Calculated properties

compound; symmetry; theory; V/N [Å^3/atom]
intermetallic HfTaRh2; P-1, #2; hybrid DFT (HSE06); 16.8
intermetallic LaNiBi2; P4/nmm, #129; rev-vdW-DF2; 25.9